compound, case, method, length of the shortest bond between central Hf and ligand C [angstrom], longest centre–ligand distance r_max(Hf–C) [angstrom], center-to-ligand Hf-F separation [angstrom], angle at Hf between the Cp ring centers [°], lowest value of ∠Cp_cent–Hf–F [°], largest cyclopentadienyl–Hf–F angle [°]
gaseous HfCp2F2⁺, "doublet, cation of: bis(cyclopentadienyl)difluorohafnium", ωB97X-D3(BJ), 2.456, 2.641, 1.908, 118, 106, 112